r2SCAN predicts that the NiAl(110)/O-terminated α-quartz SiO2(0001) coincidence interface with Ta substituted on Al sites (optimal segregation site, A = 1.74 nm² per solute, coincidence lattice of 15:8 surface meshes, azimuthal rotation 30°, SiO2 strained by 2.9% and 0.8%) (remark: an idealized interface, with no sites tried inside the SiO2; the partner has distorted) has a nearest O neighbour distance from the Ta solute of 2.03 Å, a nearest Ni neighbour distance from the Ta solute of 2.47 Å, a Bader charge of the tantalum solute of 1.68 e, a Hirshfeld-partitioned magnetic moment of solute Ta of 0.00 Bohr magnetons and a Voronoi volume of the Ta solute of 13.8 Å3.